Task: estimate the the Bethe-Salpeter equation for an X-ray absorption spectrum (on r2SCAN's bands) result for Ti2Tl2O5 (C2/m, No. 12) (remark: at one of O's 3 sites).
Answer: cross-section at the first peak of the O K edge by the Bethe-Salpeter equation 2.34 Mb

Q: What does the Bethe-Salpeter equation for an X-ray absorption spectrum (on r2SCAN's bands) give for ZnYPO (R-3m, No. 166)?
A: The cross-section at the first peak of the O K edge by the Bethe-Salpeter equation is 1.61 Mb.